HSE06 hybrid DFT gives the Zn$_{Si}$ defect in low quartz (SiO$_2$) (charge -1, spin 1/2, about C2 symmetry, nucleus: O with 1 Si at 1.59 Å and 1 Zn at 1.86 Å, with the most spin, mean of 4 alike) (remark: the sign means little, as η is near 1) a quadrupolar coupling constant χ of oxygen-17 of 4.53 MHz and a η$_Q$ of 0.98.

r²SCAN on HSE06 geometries gives the W$_{Hf}$ defect in monoclinic HfO$_2$ (charge 0, spin 1, about C1 symmetry, nucleus: O with 1 W at 2.02 Å and 2 Hf at 2.06 to 2.15 Å, 2.02 Å from the atom with the most spin) a quadrupolar coupling constant χ of oxygen-17 of -2.15 MHz and a Voronoi spin population of the atom of 0.059 electrons.

r²SCAN on HSE06 geometries predicts that Ga on Al's site in α-Al2O3 [R-3c] (charge -1, spin 1/2, about C3 symmetry, nucleus: O with 3 Al at 1.80 to 1.91 Å and 1 Ga at 2.00 Å, 2.0 Å from the atom with the most spin, mean of 3 alike) (remark: this charge is never the stable one) has a quadrupolar coupling constant χ of oxygen-17 of 1.87 MHz and a Voronoi spin population of the atom of 0.108 electrons.